Simulation summary

revTPSS run on L12 Pt3Mn (Pm-3m) finished: calculated E_gap = 0.0 eV
WC run on SnSi5 (R32) finished: calculated E_gap = 0.3 eV
r2SCAN+rVV10 run on AuNiSr2 (P63/mmc) finished: calculated E_gap = 0.0 eV
r2SCAN+SOC run on Ga2NbV2 (P4/mbm), -2.4% strain along [110], no Poisson relaxation finished: calculated E_gap = 0.0 eV
TASK run on C11H17NS3 (P1) finished: calculated E_gap = 3.6 eV
HSE06 run on CrS2 (Fd-3m) finished: calculated E_gap = 0.0 eV
HSE06 run on Sc2LiNaS4 (P3m1), external pressure of 16 GPa finished: calculated E_gap = 2.0 eV
LAK run on BaPbAu2As2 (P-3m1) finished: calculated E_gap = 0.0 eV
HSE06 run on Li4Rb3KTe4 (P-1) finished: calculated E_gap = 3.1 eV
HSEsol run on In4BaGeSi2 (P4/mmm) finished: calculated E_gap = 0.0 eV
HSE06 run on GdRbTe2 (R-3m), at the lattice parameters of RbCeTe2 finished: calculated E_gap = 1.9 eV
HSE06 run on Pb2Ag2LaCa (P-3m1), at the lattice parameters of CaLaCu2Pb2 finished: calculated E_gap = 0.0 eV
M06-HF run on Au2NaAs (Cmcm) (remark: doubtful: the step to a band edge, which was taken from another method's bands, may not hold here) finished: calculated E_gap = 4.9 eV
WC run on AlScZn4O7 (P63/mmc) finished: calculated E_gap = 1.8 eV
r2SCAN run on CsRbMgI4 (Cmmm) finished: calculated E_gap = 3.2 eV
PBEsol run on Al2CuNi (Imm2), (001) plane strained biaxially by +1% finished: calculated E_gap = 0.0 eV